1. GeSi$_3$C$_3$Sn (space group P3m1), (0001)-plane biaxial strain: +1.5%: GFN1-xTB (tight binding) mean atomic volume 14.6 A^3/atom